DFT (PBEsol) run on MgLa₂Ga₃ in #123 finished: ρ = 6.197 g/cm^3, mean NN distance = 3.035 Å, cell parameter a = 3.475 Å, c-axis lattice parameter = 11.34 Å, average Mg-site bond length (14 nearest neighbors) = 3.144 Å
hybrid DFT (HSE06) run on TiNbGe in #59, in the unit cell of TiMoGe finished: calculated energy band gap = 0.0 eV
DFT (r2SCAN) run on KCo₂P₂ in #139 finished: mean density of states in a window of roughly ±0.2 eV centred on E_F = 0.424 states/eV per atom
r2SCAN-L run on A15 Ta3Au in Pm-3n finished: mean density of states in a window of roughly ±0.2 eV centred on E_F = 1.457 states/eV per atom
DFT (r2SCAN) run on LaMo₂C₂ in #139 finished: mean density of states in a window of roughly ±0.4 eV centred on E_F = 0.475 states/eV per atom
optB86b-vdW run on RbKAgAs in #11 finished: V/N = 31 Å³ per atom
PET-OMat-S (machine-learned potential) run on Pb₃HgSe₂Te₂ in #156 finished: V/N = 41 Å³ per atom
DFT (r2SCAN) run on NaGeP in #160 finished: harmonic mean of the directional hole effective masses = 0.449 m_0